Computed values

a shorted capacitor of wurtzite Al0.75Sc0.25N (0001) between Zr-ended ZrB2(0001) electrodes, 8 cation planes thick, ordered alloy with zigzag chains of the rarer cation, AlB2-type ZrB2 strained to fit the film, abrupt single-domain model, planes counted from the interface that the polarization points away from
functional: r2SCAN+rVV10
remark: not checked against measurements
out-of-plane component of the cation–anion relative polar displacement for cation layer 7: 0.59 angstrom
out-of-plane component of the cation–anion relative polar displacement for cation layer 8: 0.58 angstrom

a shorted capacitor of tetragonal (P4mm) PbZr0.5Ti0.5O3 (001) between SrO-ended SrMoO3(001) electrodes, 17 cation planes thick, ending in (Zr,Ti)O2, ordered alloy, cubic perovskite SrMoO3 strained to fit the film, abrupt single-domain model, planes counted from the interface that the polarization points away from
functional: r2SCAN+rVV10
remark: not checked against measurements
out-of-plane component of the cation–anion relative polar displacement for cation layer 7: 0.29 angstrom
out-of-plane component of the cation–anion relative polar displacement for cation layer 8: 0.38 angstrom
out-of-plane component of the cation–anion relative polar displacement for cation layer 9: 0.29 angstrom
out-of-plane component of the cation–anion relative polar displacement for cation layer 10: 0.38 angstrom
out-of-plane component of the cation–anion relative polar displacement for cation layer 11: 0.29 angstrom
out-of-plane component of the cation–anion relative polar displacement for cation layer 12: 0.39 angstrom

short-circuited IrAl(001)/Al₀.₆₇Sc₀.₃₃N(0001)/IrAl(001) capacitor with a wurtzite film and Al-terminated electrodes, 8 cation planes thick, ordered alloy with zigzag chains of the rarer cation, CsCl-type IrAl strained to fit the film, abrupt single-domain model, planes counted from the interface that the polarization points away from
functional: r2SCAN+rVV10
remark: not checked against measurements; the electrode is strained by up to 5.7%
out-of-plane component of the cation–anion relative polar displacement for cation layer 7: 0.53 angstrom
out-of-plane component of the cation–anion relative polar displacement for cation layer 8: 0.57 angstrom

wurtzite AlN(0001) film sandwiched between two Ir(111) electrodes under short-circuit boundary conditions, single-domain slab with 8 cation planes, fcc iridium strained to fit it, atomically abrupt interfaces, plane 1 at the tail end of the polarization vector
functional: r2SCAN+rVV10
remark: not checked against measurements
out-of-plane component of the cation–anion relative polar displacement for cation layer 7: 0.59 angstrom
out-of-plane component of the cation–anion relative polar displacement for cation layer 8: 0.63 angstrom

shorted capacitor of wurtzite Al0.67Sc0.33N (0001) on Pt(111) and under Ti-ended TiN(111), 8 cation planes thick, ordered alloy with zigzag chains of the rarer cation, fcc Pt and rock-salt TiN strained to fit the film, abrupt single-domain model, polarized away from the top interface, planes counted from the interface that the polarization points away from
functional: r2SCAN+rVV10
remark: not checked against measurements; the top electrode is strained by up to 5.6%
out-of-plane component of the cation–anion relative polar displacement for cation layer 7: 0.55 angstrom
out-of-plane component of the cation–anion relative polar displacement for cation layer 8: 0.60 angstrom

short-circuited thin-film capacitor of (001)-oriented P4mm BaTiO₃ contacted by the SrO planes of two SrRuO₃(001) electrodes, 17 cation planes thick, ending in TiO2, cubic perovskite SrRuO3 strained to fit the film, abrupt single-domain model, with Al in place of all the outermost cations at its top interface, polarized toward the top interface, reached by spontaneous reversal from the opposite polarity, planes counted from the interface that the polarization points away from
functional: r2SCAN+rVV10
remark: not checked against measurements
out-of-plane component of the cation–anion relative polar displacement for cation layer 7: 0.14 angstrom
out-of-plane component of the cation–anion relative polar displacement for cation layer 8: 0.13 angstrom
out-of-plane component of the cation–anion relative polar displacement for cation layer 9: 0.14 angstrom
out-of-plane component of the cation–anion relative polar displacement for cation layer 10: 0.13 angstrom
out-of-plane component of the cation–anion relative polar displacement for cation layer 11: 0.14 angstrom
out-of-plane component of the cation–anion relative polar displacement for cation layer 12: 0.13 angstrom

wurtzite-phase Al₀.₆₇Sc₀.₃₃N(0001) capacitor with RuO₂-terminated SrRuO₃(001) top and bottom electrodes shorted together, 8 cation planes thick, ordered alloy with zigzag chains of the rarer cation, cubic perovskite SrRuO3 strained to fit the film, single domain, planes counted from the interface that the polarization points away from
functional: r2SCAN+rVV10
remark: not checked against measurements; the electrode is strained by up to 6.2%; an electrode reconstructed; an interface reacted
out-of-plane component of the cation–anion relative polar displacement for cation layer 7: 0.44 angstrom
out-of-plane component of the cation–anion relative polar displacement for cation layer 8: 0.24 angstrom

short-circuited Ir(001)/KNbO₃(001)/Ir(001) capacitor with a tetragonal P4mm film, 17 cation planes thick, ending in NbO2, fcc Ir strained to fit the film, abrupt single-domain model, planes counted from the interface that the polarization points away from
functional: r2SCAN+rVV10
remark: not checked against measurements
out-of-plane component of the cation–anion relative polar displacement for cation layer 7: 0.11 angstrom
out-of-plane component of the cation–anion relative polar displacement for cation layer 8: 0.06 angstrom
out-of-plane component of the cation–anion relative polar displacement for cation layer 9: 0.11 angstrom
out-of-plane component of the cation–anion relative polar displacement for cation layer 10: 0.06 angstrom
out-of-plane component of the cation–anion relative polar displacement for cation layer 11: 0.11 angstrom
out-of-plane component of the cation–anion relative polar displacement for cation layer 12: 0.06 angstrom

short-circuited thin-film capacitor of (001)-oriented P4mm PbTiO₃ contacted by the SrO planes of two SrRuO₃(001) electrodes, 25 cation planes thick, ending in TiO2, cubic perovskite SrRuO3 strained to fit the film, abrupt single-domain model, planes counted from the interface that the polarization points away from
functional: r2SCAN+rVV10
remark: not checked against measurements
out-of-plane component of the cation–anion relative polar displacement for cation layer 7: 0.22 angstrom
out-of-plane component of the cation–anion relative polar displacement for cation layer 8: 0.28 angstrom
out-of-plane component of the cation–anion relative polar displacement for cation layer 9: 0.22 angstrom
out-of-plane component of the cation–anion relative polar displacement for cation layer 10: 0.28 angstrom
out-of-plane component of the cation–anion relative polar displacement for cation layer 11: 0.22 angstrom
out-of-plane component of the cation–anion relative polar displacement for cation layer 12: 0.28 angstrom

a shorted capacitor of tetragonal (P4mm) PbTiO3 (001) between Pt(001) electrodes, 17 cation planes thick, ending in TiO2, fcc Pt strained to fit the film, abrupt single-domain model, planes counted from the interface that the polarization points away from
functional: r2SCAN+rVV10
remark: not checked against measurements
out-of-plane component of the cation–anion relative polar displacement for cation layer 7: 0.32 angstrom
out-of-plane component of the cation–anion relative polar displacement for cation layer 8: 0.43 angstrom
out-of-plane component of the cation–anion relative polar displacement for cation layer 9: 0.32 angstrom
out-of-plane component of the cation–anion relative polar displacement for cation layer 10: 0.43 angstrom
out-of-plane component of the cation–anion relative polar displacement for cation layer 11: 0.32 angstrom
out-of-plane component of the cation–anion relative polar displacement for cation layer 12: 0.42 angstrom

a shorted capacitor of tetragonal (P4mm) BaTiO3 (001) between Ag(001) electrodes, 17 cation planes thick, ending in BaO, fcc Ag strained to fit the film, abrupt single-domain model, planes counted from the interface that the polarization points away from
functional: r2SCAN+rVV10
remark: not checked against measurements
out-of-plane component of the cation–anion relative polar displacement for cation layer 7: 0.07 angstrom
out-of-plane component of the cation–anion relative polar displacement for cation layer 8: 0.09 angstrom
out-of-plane component of the cation–anion relative polar displacement for cation layer 9: 0.07 angstrom
out-of-plane component of the cation–anion relative polar displacement for cation layer 10: 0.09 angstrom
out-of-plane component of the cation–anion relative polar displacement for cation layer 11: 0.07 angstrom
out-of-plane component of the cation–anion relative polar displacement for cation layer 12: 0.09 angstrom

short-circuited RhAl(001)/Al₀.₆₇Sc₀.₃₃N(0001)/RhAl(001) capacitor with a wurtzite film and Rh-terminated electrodes, 8 cation planes thick, ordered alloy with zigzag chains of the rarer cation, CsCl-type RhAl strained to fit the film, abrupt single-domain model, planes counted from the interface that the polarization points away from
functional: r2SCAN+rVV10
remark: not checked against measurements; the electrode is strained by up to 5.3%
out-of-plane component of the cation–anion relative polar displacement for cation layer 7: 0.46 angstrom
out-of-plane component of the cation–anion relative polar displacement for cation layer 8: 0.50 angstrom